DFT results

Task: estimate the HSE06 hybrid DFT result for single missing O atom in a stack of amorphous HfO2 between two TiN(001) electrodes with 5.2 further O atoms per nm² (interface #1, 2.1 Å from the electrode's outermost atomic layer, first shell of 1 Hf and 1 Ti, 8.6×10¹³/cm²) (remark: one site in one model; only its sign was checked against measurements).
Answer: electron Schottky barrier shift (positive if the effective work function rises) -0.26 eV